Simulation summary

hydroxylated monoclinic HfO2(-111), with 2.3 terminal OH and 2.3 bridging OH per nm², surface Hf atom (bonded to 6 O, and to F of the adsorbate; 1.5 Å below the adsorbate-free surface's top heavy atom) beside reacted SiMe3F (split into C3H9Si (on O) and F (on Hf)), coverage 0.76 per nm²
functional: r2SCAN ΔSCF on r2SCAN+rVV10 geometries
remark: its lab check passed, but had no case like this; its calibration, in a metal, may not carry over; other products may be lower; less sure for a transition metal in a compound
core-level Hf 4f7/2 binding energy (from the vacuum level of the adsorbate-free surface, calibrated to one measured line): 21.45 eV

ferroelectric orthorhombic (Pca2_1) Hf0.5Zr0.5O2(111) sandwiched between short-circuited Pt(111) electrodes, 6 cation planes thick, ordered alloy, fcc Pt strained to fit the film, abrupt single-domain model, polarization counted from cubic fluorite, with W in place of all the outermost cations and 1 O added for each outermost cation at its top interface, polarized away from the top interface
functional: TASK on r2SCAN+rVV10 geometries
remark: not checked against measurements; an electrode reconstructed; sensitive to spin; the film became distorted at an interface
out-of-plane electric field in the film (negative if it opposes the polarization): 1.1 MV/cm